The B_{Si}–Zn_{Si} complex in Si (charge 0, spin 1/2, about Cs symmetry, nucleus: Si with 4 Si at 2.35 to 2.37 Å, 2.35 Å from the atom with the most spin, mean of 2 alike) was studied in r2SCAN on HSE06 geometries (remark: the ground state is unsure; probably depends on the cell's size), where its spin-up minus spin-down electron count in the atom's Voronoi cell equals 0.031 electrons.
Within r2SCAN on HSE06 geometries, W on Si's site in 4H-SiC (P63mc) (4H polytype, charge 0, spin 1, on the quasi-cubic site of Si, about C3v symmetry, nucleus: C with 3 Si at 1.87 to 1.88 Å and 1 W at 2.07 Å, 2.07 Å from the atom with the most spin) is found to have a spin-up minus spin-down electron count in the atom's Voronoi cell of 0.054 electrons.
Within DD-PBE0 on HSE06 geometries, Ti on Hf's site next to interstitial H in monoclinic HfO2 (P21/c) (charge 0, spin 1/2, about C1 symmetry, nucleus: Hf with 7 O at 2.05 to 2.25 Å, 3.4 Å from the atom with the most spin) is found to have a spin-up minus spin-down electron count in the atom's Voronoi cell of 0.002 electrons.
The F_{O}–Vac_{Sn} complex in rutile SnO2 (charge -2, spin 1/2, about C1 symmetry, nucleus: Sn with 6 O at 1.97 to 2.10 Å, 5.05 Å from the atom with the most spin) was studied in r2SCAN on HSE06 geometries, where its spin-up minus spin-down electron count in the atom's Voronoi cell equals 0.000 electrons.
P on Si's site next to a vacancy of N in β-Si3N4 (P63/m) (charge -1, spin 1/2, on the N site with 3 Si at a mean 1.74 Å, about C1 symmetry, nucleus: P with 3 N at 1.74 to 1.78 Å, part of the defect and with the most spin) was studied in r2SCAN on HSE06 geometries (remark: this charge is never the stable one), where its spin-up minus spin-down electron count in the atom's Voronoi cell equals 0.218 electrons.
Sc on Si's site in α-quartz SiO2 (P3221) (charge 0, spin 1/2, about C1 symmetry, nucleus: Si with 4 O at 1.60 to 1.63 Å, 3.47 Å from the atom with the most spin) was studied in r2SCAN on HSE06 geometries (remark: HSE06, which gave the structure, may spread the hole too far), where its spin-up minus spin-down electron count in the atom's Voronoi cell equals -0.001 electrons.